We ran DFT-r2SCAN on rhombohedral AlLu3O6 (No. 148) and found that its effective LO phonon energy ħω_LO is 77 meV. When rhombohedral MgSeTeZn (No. 160) is calculated with r²SCAN+rVV10 and r²SCAN, the effective LO phonon energy ħω_LO is 33 meV. When rhombohedral Bi2Te3 (No. 160) is calculated with r²SCAN+rVV10 and r²SCAN, the effective LO phonon energy ħω_LO is 15 meV. We ran DFT-r2SCAN on NaYS2 (R-3m) and found that its effective LO phonon energy ħω_LO is 40 meV. We ran DFT-r2SCAN on KCd4P3 (R-3m) and found that its effective LO phonon energy ħω_LO is 23 meV. We ran r²SCAN+rVV10 and r²SCAN on orthorhombic HfS3 (No. 63) and found that its effective LO phonon energy ħω_LO is 34 meV. We ran DFT-r2SCAN on β-OsP4 (P-1) and found that its effective LO phonon energy ħω_LO is 36 meV. We ran DFT-r2SCAN on cubic AsRhTe (No. 198) and found that its effective LO phonon energy ħω_LO is 29 meV. We ran DFT-r2SCAN on monoclinic Ag3P2S8Y (No. 15) and found that its effective LO phonon energy ħω_LO is 22 meV. We ran r²SCAN+rVV10 and r²SCAN on triclinic ordered Sb2Se0.75S2.25 (No. 2) and found that its effective LO phonon energy ħω_LO is 24 meV. When La2ZrS5 (Pnma) is calculated with DFT-r2SCAN, the effective LO phonon energy ħω_LO is 34 meV. We ran r²SCAN+rVV10 and r²SCAN on hexagonal ordered Ba0.5Sr0.5As (No. 189) and found that its effective LO phonon energy ħω_LO is 21 meV. When Bi2CoAlO6 (R3) is calculated with r²SCAN+U, the effective LO phonon energy ħω_LO is 55 meV. We ran r²SCAN+rVV10 and r²SCAN on Ba2Sr2P2O (I4/mmm) and found that its effective LO phonon energy ħω_LO is 30 meV. We ran DFT-r2SCAN on hexagonal CLa2N2O2 (No. 194) and found that its effective LO phonon energy ħω_LO is 60 meV. We ran DFT-r2SCAN on cubic ordered Cd0.25Zn0.75S (No. 215) and found that its effective LO phonon energy ħω_LO is 40 meV. We ran DFT-r2SCAN on orthorhombic ordered Sn0.875Ge0.125O2 (No. 71) and found that its effective LO phonon energy ħω_LO is 72 meV. When TbCuS2 (P21/c) is calculated with DFT-r2SCAN, the effective LO phonon energy ħω_LO is 32 meV. When monoclinic Ag2S3SeY2 (No. 8) is calculated with DFT-r2SCAN, the effective LO phonon energy ħω_LO is 34 meV. We ran DFT-r2SCAN on rhombohedral BiF6Sc (No. 148) and found that its effective LO phonon energy ħω_LO is 58 meV. We ran DFT-r2SCAN on tetragonal PdSe (No. 135) and found that its effective LO phonon energy ħω_LO is 15 meV. We ran r²SCAN+rVV10 and r²SCAN on rhombohedral In2MgS2Se2 (No. 166) and found that its effective LO phonon energy ħω_LO is 26 meV. When ZnInON (Pca21) is calculated with DFT-r2SCAN, the effective LO phonon energy ħω_LO is 66 meV. When tetragonal Se3Sr (No. 113) is calculated with r²SCAN+rVV10 and r²SCAN, the effective LO phonon energy ħω_LO is 18 meV. When cubic AlMgRhTi (No. 216) is calculated with DFT-r2SCAN, the effective LO phonon energy ħω_LO is 30 meV. We ran DFT-r2SCAN on trigonal Al2O9Sr3W (No. 164) and found that its effective LO phonon energy ħω_LO is 77 meV. We ran DFT-r2SCAN on Sr3GeN3 (R-3) and found that its effective LO phonon energy ħω_LO is 52 meV. When monoclinic Bi2O4Zn (No. 12) is calculated with DFT-r2SCAN, the effective LO phonon energy ħω_LO is 41 meV. When trigonal Al2C2Ca (No. 164) is calculated with DFT-r2SCAN, the effective LO phonon energy ħω_LO is 70 meV. We ran DFT-r2SCAN on triclinic FLa3Mo4O16 (No. 2) and found that its effective LO phonon energy ħω_LO is 46 meV. We ran DFT-r2SCAN on orthorhombic N4Sr3W (No. 31) and found that its effective LO phonon energy ħω_LO is 50 meV. We ran DFT-r2SCAN on orthorhombic AlK2LiP2 (No. 72) and found that its effective LO phonon energy ħω_LO is 36 meV.